Computed values

ωB97X-D3(BJ) predicts that gaseous Fe(CO)4(N2)⁺ (doublet, cation of: tetracarbonyl(dinitrogen)iron) has a Hirshfeld charge on the Fe atom of 0.10 e, a Hirshfeld charge on each carbonyl ligand of 0.18 e, a Hirshfeld charge on the dinitrogen ligand of 0.17 e, a Hirshfeld spin population on the Fe atom of 0.99, a Hirshfeld spin population on each carbonyl ligand of 0.00 and a Hirshfeld spin population on the dinitrogen ligand of 0.02.